{"formula": "zinc-blende SiGe", "case": "V_Ge–V_Si complex, ordered alloy, -3 charge state, spin-1/2, near-C1 symmetry", "xc": "HSE06 hybrid DFT", "remark": "sensitive to the k-mesh", "net spin magnetization summed over all Ge sites [electrons]": 0.65, "net spin magnetization summed over all Si sites [electrons]": 0.35}
{"formula": "rutile GeO2", "sg": "P42/mnm", "case": "vacancy of Ge, charge 0, spin 1, about Cs symmetry", "xc": "HSE06 hybrid DFT", "remark": "a lower, rearranged state exists; the state is in doubt; the ground state is unsure", "net spin magnetization summed over all Ge sites [electrons]": 0.02, "net spin magnetization summed over all O sites [electrons]": 1.98}